DFT results

Within r2SCAN, Sr6CaH12 [R-3] is found to have an EFG Vzz (Sr) of -3.29 ×10²¹ V/m², a (Vxx − Vyy)/Vzz at the Sr site of 0.91, a magnitude of the Sr quadrupole coupling constant of 24.3 MHz, a Sr NQR frequency ν_NQR (highest line) of 3.76 MHz, an EFG Vzz (Ca) of 3.16 ×10²¹ V/m² and a (Vxx − Vyy)/Vzz at the Ca site of 0.00.

Within r2SCAN, ZnCu2Nb [#123] is found to have a bulk modulus of 152 GPa.

ZrLi2Se3 [#12] was studied in r2SCAN, where its band-gap shift per unit pressure equals -61.6 meV/GPa, its calculated slope of Eg versus the natural logarithm of volume equals 2.60 eV, its calculated change in the smallest direct energy gap per unit volumetric strain equals 2.56 eV and its bulk modulus under hydrostatic loading equals 42.1 GPa.

GaIn2Pt2 [#71] was studied in r2SCAN, where its Pt 5d orbital occupancy per atom equals 9.0, its centre of gravity of the occupied Pt 5d states with respect to the Fermi energy equals -4.02 eV, its In 5s orbital occupancy per atom equals 1.1, its centre of gravity of the occupied In 5s states with respect to the Fermi energy equals -5.96 eV, its In 5p orbital occupancy per atom equals 2.0 and its centre of gravity of the occupied In 5p states with respect to the Fermi energy equals -4.16 eV.

C26H18F8N4O8 [#2] was studied in HSE06, where its calculated direct band gap equals 4.35 eV and its calculated band gap with SOC equals 4.35 eV.

olivine-type NiLiPO4 was studied in r2SCAN+U, where its electron effective mass along [010] equals 3.0 m0 and its electron m* (∥ a) equals 23 m0.

Within r2SCAN, PdVTi2 [#123] is found to have a net magnetization of 0.00 μ_B/atom.

Within r2SCAN+rVV10, C9H15NOS [#2] is found to have a C 2p orbital occupancy per atom of 2.9, a normalized first moment of the occupied C 2p projected density of states about the VBM of -4.91 eV, a H 1s orbital occupancy per atom of 0.7, a normalized first moment of the occupied H 1s projected density of states about the VBM of -5.34 eV, an O 2p orbital occupancy per atom of 4.8 and a normalized first moment of the occupied O 2p projected density of states about the VBM of -3.56 eV.

Within r2SCAN+rVV10, Bi4AuPt3Sr2 [#115] is found to have a width of the hyperbolic region of 0.00 eV and an average interband ε₂ between 800 and 2500 nm of 33.

Within r2SCAN+rVV10, RhNi2Ba2 [#166] is found to have a G of 11.8 GPa, a Young's modulus E of 31.7 GPa, a Poisson ratio of 0.35, a density of 5.83 g/cc, a bulk modulus under hydrostatic loading of 27.7 GPa and an AU of 45.

Within r2SCAN+rVV10, Li3Sb11S18 [#1] is found to have an average Bader volume per Li atom of 3.9 Å3, an average Bader volume per Sb atom of 22.3 Å3 and an average Bader volume per S atom of 28.2 Å3.

Within r2SCAN, Al2GaZn [#194] is found to have an interband contribution to ε2 at 0.5 eV of 152, an interband contribution to ε2 at 0.75 eV of 218, an interband contribution to ε2 at 1 eV of 113, an interband contribution to ε2 at 1.25 eV of 88, an interband contribution to ε2 at 1.5 eV of 47 and an interband contribution to ε2 at 2 eV of 24.

Within r2SCAN, LiAuS [Fddd] is found to have a band-gap shift per unit pressure of -115 meV/GPa, a calculated slope of Eg versus the natural logarithm of volume of 4.91 eV, a calculated change in the smallest direct energy gap per unit volumetric strain of 4.91 eV and a bulk modulus under hydrostatic loading of 42.9 GPa.

Within r2SCAN + SOC, AgBO2 [#15] is found to have a valence-band spin splitting Δv of 0.00 meV, a linear-in-k valence-band spin-splitting parameter of 0.00 eV Å, a spin-orbit-induced spin splitting in the conduction band of 0.00 meV and a conduction-band spin-splitting coefficient α of 0.00 eV Å.

Within r2SCAN, CsSO3F [#14] is found to have a F 2p orbital occupancy per atom of 5.5 and a normalized first moment of the occupied F 2p projected density of states about the VBM of -4.65 eV.

RuPdTe4 [#14] was studied in r2SCAN, where its interband contribution to ε2 at 3 eV equals 17 and its interband contribution to ε2 at 5 eV equals 7.6.

InAg4Sc2 [#166] was studied in r2SCAN, where its perceptual lightness L* equals 76, its a* coordinate in CIELAB color space equals -2, its CIELAB yellow-blue coordinate b* equals 3 and its C* (CIELAB color) equals 3.

YPbLiCl6 [#163] was studied in r2SCAN+rVV10, where its formation energy per atom equals -2.14 eV atom⁻¹.

Ga4Pt6Ba [#187] was studied in r2SCAN, where its bare conduction-electron plasma energy Ep equals 3.82 eV, its minimum Drude plasma frequency over polarization directions equals 3.72 eV, its lowest bulk plasmon energy equals 12.55 eV, its −Re(ε)/Im(ε) at a wavelength of 633 nm equals 0.14, its αs (opaque sample) equals 42 % and its visible transmittance T_vis at a film thickness of 10 nm equals 24 %.

ThMgPd2Ge2 [P-3m1] was studied in r2SCAN, where its Fermi-level DOS including spin-orbit effects equals 0.50 per eV per atom.

Within r2SCAN, AcAg2BS4 [I222] is found to have a S 3p orbital occupancy per atom of 4.6 and a normalized first moment of the occupied S 3p projected density of states about the VBM of -4.16 eV.

ZnAg11Sr [#12] was studied in r2SCAN, where its bulk modulus equals 83 GPa.

Within r2SCAN+U, GaNiLa2O6 [#14] is found to have a La 5d orbital occupancy per atom of 1.1, a normalized first moment of the occupied La 5d projected density of states about the VBM of -3.14 eV, a La 4f orbital occupancy per atom of 0.2, a normalized first moment of the occupied La 4f projected density of states about the VBM of -2.29 eV, a Ni 3d orbital occupancy per atom of 8.0 and a normalized first moment of the occupied Ni 3d projected density of states about the VBM of -3.73 eV.

Within r2SCAN + SOC, FrAsP2O8 [#147] is found to have a valence-band spin splitting Δv of 0.00 meV, a linear-in-k valence-band spin-splitting parameter of 0.00 eV Å, a spin-orbit-induced spin splitting in the conduction band of 0.00 meV and a conduction-band spin-splitting coefficient α of 0.00 eV Å.